Q: What does r2SCAN+D3(BJ)-ATM give for CuSnO2 [C2/m]?
A: The average volume per atom is 16.7 A^3/atom.